Simulation summary

compound & symmetry & theory & remark & result & lab value \\
\hline
K3Au2Br & P4/mmm & MACE-MPA-0 (machine-learned potential) & - & Voigt–Reuss–Hill shear modulus 9.87 GPa; VRH-averaged elastic modulus E 23.91 GPa; elastic constant C11 29.34 GPa; elastic constant C12 6.29 GPa; elastic constant C13 6.37 GPa; elastic constant C33 27.23 GPa & - \\
zirconium monogermanide & Fm-3m, #225 & PET-OMAD-S (machine-learned potential) & - & Voigt–Reuss–Hill shear modulus 47.58 GPa; VRH-averaged elastic modulus E 125.4 GPa; elastic constant C11 280.9 GPa; elastic constant C12 31.32 GPa; elastic constant C44 21.61 GPa; νH 0.318 & - \\
PdRh2Zn3 & P4/mmm, #123 & MACE-MPA-0 (machine-learned potential) & - & Voigt–Reuss–Hill shear modulus 63.87 GPa; VRH-averaged elastic modulus E 167.6 GPa; elastic constant C11 199.0 GPa; elastic constant C12 123.7 GPa; elastic constant C13 123.3 GPa; elastic constant C33 200.7 GPa & - \\
wolframite InTaO4 & P2/c & r2SCAN & - & Voigt–Reuss–Hill shear modulus 76.27 GPa; VRH-averaged elastic modulus E 201.8 GPa; νH 0.323; polycrystalline longitudinal elastic wave velocity vl 5.971 km s⁻¹; polycrystalline shear wave velocity 3.052 km s⁻¹ & - \\
InPbSb & P63mc, #186 & PET-MAD-S 1.6 (machine-learned potential) & - & Voigt–Reuss–Hill shear modulus 17.59 GPa; VRH-averaged elastic modulus E 44.94 GPa; elastic constant C11 56.03 GPa; elastic constant C12 25.82 GPa; elastic constant C13 24.19 GPa; elastic constant C33 44.60 GPa & - \\
CLiTl & F-43m, #216 & PET-OMat-S+D3(BJ) (machine-learned potential) & - & Voigt–Reuss–Hill shear modulus 60.77 GPa; VRH-averaged elastic modulus E 148.1 GPa; elastic constant C11 199.1 GPa; elastic constant C12 31.94 GPa; elastic constant C44 48.98 GPa; νH 0.218 & - \\
BaSiF6 & Fm-3m & PET-MAD-S 1.6 (machine-learned potential) & - & Voigt–Reuss–Hill shear modulus 11.68 GPa; VRH-averaged elastic modulus E 32.64 GPa; elastic constant C11 118.3 GPa; elastic constant C12 20.24 GPa; elastic constant C44 1.68 GPa; νH 0.397 & - \\
Ba2HfMnO6 & Fm-3m, #225 & HISS & not the ground state & Voigt–Reuss–Hill shear modulus 126.3 GPa; VRH-averaged elastic modulus E 310.4 GPa; elastic constant C11 354.9 GPa; elastic constant C12 108.5 GPa; elastic constant C44 128.4 GPa; highest spin moment of any atom 2.788 μ_B & - \\
Na2SnGeBr6 & R3 & MACE-MPA-0+D3(BJ) (machine-learned potential) & - & Voigt–Reuss–Hill shear modulus 7.27 GPa; VRH-averaged elastic modulus E 19.81 GPa; elastic constant C11 30.71 GPa; elastic constant C12 17.10 GPa; elastic constant C13 22.19 GPa; elastic constant C33 36.35 GPa & - \\
Zn2AlIn3O8 & R-3m & SevenNet-0 (machine-learned potential) & - & Voigt–Reuss–Hill shear modulus 55.56 GPa; VRH-averaged elastic modulus E 147.8 GPa; highest phonon frequency at q = 0 for the cell used in the calculation 594.3 1/cm; mixing energy relative to ZnAl2O4 and ZnIn2O4 in the Fd-3m structure 51.23 meV atom⁻¹; νH 0.330; polycrystalline longitudinal elastic wave velocity vl 6.035 km s⁻¹ & - \\
AgCuTi4Zr6 & I4/mmm, #139 & MACE-MPA-0 (machine-learned potential) & - & Voigt–Reuss–Hill shear modulus 30.45 GPa; VRH-averaged elastic modulus E 83.17 GPa; highest phonon frequency at q = 0 for the cell used in the calculation 193.5 1/cm; mixing energy relative to Zr3Ti2Ag and Zr3Ti2Cu in the P4/mmm structure 13.47 meV atom⁻¹; νH 0.366; polycrystalline longitudinal elastic wave velocity vl 4.760 km s⁻¹ & - \\
AgBaPdSr & F-43m, #216 & PET-OMat-S (machine-learned potential) & - & Voigt–Reuss–Hill shear modulus 13.53 GPa; VRH-averaged elastic modulus E 35.51 GPa; elastic constant C11 53.86 GPa; elastic constant C12 20.43 GPa; elastic constant C44 11.74 GPa; νH 0.312 & - \\
SiSeS & I212121 & r2SCAN & - & Voigt–Reuss–Hill shear modulus 19.74 GPa; VRH-averaged elastic modulus E 47.75 GPa; highest phonon frequency at q = 0 for the cell used in the calculation 531.1 1/cm; mixing energy relative to SiS2 and SiSe2 in the I-42d structure 7.215 meV atom⁻¹; νH 0.210; polycrystalline longitudinal elastic wave velocity vl 4.123 km s⁻¹ & - \\
lithium aluminum disulfide & P-4m2, #115 & PBEsol & - & Voigt–Reuss–Hill shear modulus 21.26 GPa; VRH-averaged elastic modulus E 56.06 GPa; elastic constant C11 113.0 GPa; elastic constant C12 15.66 GPa; elastic constant C13 35.65 GPa & - \\
diphosphorus triselenide & P-3m1, #164 & LDA & - & Voigt–Reuss–Hill shear modulus 24.35 GPa; VRH-averaged elastic modulus E 62.52 GPa; elastic constant C11 137.5 GPa; elastic constant C12 37.07 GPa; elastic constant C13 19.60 GPa; elastic constant C33 54.68 GPa & - \\
Ti3W5 & Pm, #6 & MACE-MPA-0 (machine-learned potential) & - & Voigt–Reuss–Hill shear modulus 56.25 GPa; VRH-averaged elastic modulus E 154.4 GPa; νH 0.372; polycrystalline longitudinal elastic wave velocity vl 4.503 km s⁻¹; polycrystalline shear wave velocity 2.030 km s⁻¹; Debye temperature from elastic constants 269.6 K & - \\
Al3Ga2N3P2 & R3m, #160 & SevenNet-0 (machine-learned potential) & - & Voigt–Reuss–Hill shear modulus 33.06 GPa; VRH-averaged elastic modulus E 87.75 GPa; elastic constant C11 112.7 GPa; elastic constant C12 42.44 GPa; elastic constant C13 73.07 GPa; elastic constant C33 222.3 GPa & - \\
LuScTa2O8 & C2 & MACE-MPA-0 (machine-learned potential) & - & Voigt–Reuss–Hill shear modulus 63.43 GPa; VRH-averaged elastic modulus E 168.3 GPa; νH 0.327; polycrystalline longitudinal elastic wave velocity vl 5.410 km s⁻¹; polycrystalline shear wave velocity 2.746 km s⁻¹; Debye temperature from elastic constants 403.9 K & - \\
RhCu7 & Fm-3m & PET-OMat-S (machine-learned potential) & - & Voigt–Reuss–Hill shear modulus 52.89 GPa; VRH-averaged elastic modulus E 142.4 GPa; elastic constant C11 189.2 GPa; elastic constant C12 137.5 GPa; elastic constant C44 85.03 GPa; νH 0.347 & - \\
fluorite-type strontium difluoride & - & PET-OMAD-S (machine-learned potential) & - & Voigt–Reuss–Hill shear modulus 35.47 GPa; VRH-averaged elastic modulus E 91.75 GPa; elastic constant C11 127.7 GPa; elastic constant C12 47.17 GPa; elastic constant C44 32.60 GPa; νH 0.293 & shear modulus = 35 GPa, Young's modulus = 89 GPa, C11 = 123.5 GPa (fluorite, single crystal, 300 K, ultrasonic), C12 = 43.05 GPa (fluorite, single crystal, 300 K, ultrasonic), C44 = 31 GPa (single crystal), Poisson's ratio = 0.29 \\
HfS6Zr2 & C2/m, #12 & MACE-MPA-0+D3(BJ) (machine-learned potential) & - & Voigt–Reuss–Hill shear modulus 24.85 GPa; VRH-averaged elastic modulus E 63.64 GPa; νH 0.280 & - \\
Cl4Cu2Fe & I-42m, #121 & MACE-MPA-0 (machine-learned potential) & - & Voigt–Reuss–Hill shear modulus 8.00 GPa; VRH-averaged elastic modulus E 20.79 GPa; highest phonon frequency at q = 0 for the cell used in the calculation 275.3 1/cm; νH 0.299; polycrystalline longitudinal elastic wave velocity vl 2.909 km s⁻¹; polycrystalline shear wave velocity 1.558 km s⁻¹ & - \\
Al4CuZn & I41/amd, #141 & SevenNet-0 (machine-learned potential) & - & Voigt–Reuss–Hill shear modulus 23.97 GPa; VRH-averaged elastic modulus E 65.34 GPa; elastic constant C11 99.89 GPa; elastic constant C12 70.60 GPa; elastic constant C13 65.27 GPa; elastic constant C33 112.5 GPa & - \\
AlCo6In2Sc3 & C2/m, #12 & PET-OMat-S (machine-learned potential) & - & Voigt–Reuss–Hill shear modulus 61.53 GPa; VRH-averaged elastic modulus E 159.8 GPa; νH 0.298; polycrystalline longitudinal elastic wave velocity vl 5.481 km s⁻¹; polycrystalline shear wave velocity 2.938 km s⁻¹; Debye temperature from elastic constants 400.9 K & - \\
Ti3CuAl2 & P3m1 & PET-OMat-S (machine-learned potential) & - & Voigt–Reuss–Hill shear modulus 30.85 GPa; VRH-averaged elastic modulus E 83.82 GPa; elastic constant C11 122.1 GPa; elastic constant C12 81.71 GPa; elastic constant C13 75.07 GPa; elastic constant C33 194.9 GPa & - \\
La2O8TaV & I-4m2, #119 & PET-OMAD-S (machine-learned potential) & - & Voigt–Reuss–Hill shear modulus 38.10 GPa; VRH-averaged elastic modulus E 103.1 GPa; highest phonon frequency at q = 0 for the cell used in the calculation 873.0 1/cm; mixing energy relative to LaVO4 and LaTaO4 in the I41/amd structure 1.277 meV atom⁻¹; νH 0.353; polycrystalline longitudinal elastic wave velocity vl 5.541 km s⁻¹ & - \\
Ta8Co3C & P422 & MACE-MPA-0 (machine-learned potential) & - & Voigt–Reuss–Hill shear modulus 69.79 GPa; VRH-averaged elastic modulus E 190.9 GPa; elastic constant C11 371.4 GPa; elastic constant C12 218.1 GPa; elastic constant C13 189.5 GPa; elastic constant C33 272.7 GPa & - \\
scheelite-type calcium selenate & - & PET-OMAD-S (machine-learned potential) & - & Voigt–Reuss–Hill shear modulus 42.58 GPa; VRH-averaged elastic modulus E 109.1 GPa; elastic constant C11 159.4 GPa; elastic constant C12 63.78 GPa; elastic constant C13 50.25 GPa; elastic constant C33 113.4 GPa & - \\
AlBaPdSi2 & I4mm, #107 & PET-OMAD-S (machine-learned potential) & - & Voigt–Reuss–Hill shear modulus 38.42 GPa; VRH-averaged elastic modulus E 98.69 GPa; elastic constant C11 123.3 GPa; elastic constant C12 46.90 GPa; elastic constant C13 56.74 GPa; elastic constant C33 119.1 GPa & - \\
AsGeNi6 & P4/mmm, #123 & PET-OMat-S (machine-learned potential) & - & Voigt–Reuss–Hill shear modulus 77.77 GPa; VRH-averaged elastic modulus E 204.2 GPa; elastic constant C11 267.7 GPa; elastic constant C12 140.8 GPa; elastic constant C13 138.6 GPa; elastic constant C33 267.7 GPa & - \\
Al3AsP2 & Cm, #8 & MACE-MPA-0 (machine-learned potential) & - & Voigt–Reuss–Hill shear modulus 41.28 GPa; VRH-averaged elastic modulus E 107.9 GPa; νH 0.307; HV (empirical estimate) 6.233 GPa; polycrystalline longitudinal elastic wave velocity vl 7.268 km s⁻¹; polycrystalline shear wave velocity 3.836 km s⁻¹ & - \\
Ni3Ti2 & C2/m, #12 & MACE-MPA-0 (machine-learned potential) & - & Voigt–Reuss–Hill shear modulus 54.21 GPa; VRH-averaged elastic modulus E 144.1 GPa; νH 0.330; polycrystalline longitudinal elastic wave velocity vl 5.509 km s⁻¹; polycrystalline shear wave velocity 2.778 km s⁻¹; Debye temperature from elastic constants 395.9 K & - \\